Simulation summary

* Sc2Ni2In (P4/mbm), (211)-oriented surface, treated as non-magnetic: r2SCAN work function 3.79 eV
* Y2Al3Si4 (Cmce), (101)-oriented surface: r2SCAN work function 4.03 eV
* Fe3Co7 (P4/mmm), (103)-oriented surface: r2SCAN work function 4.39 eV
* Nb2C (P-3m1), (01-12)-oriented surface: r2SCAN work function 3.63 eV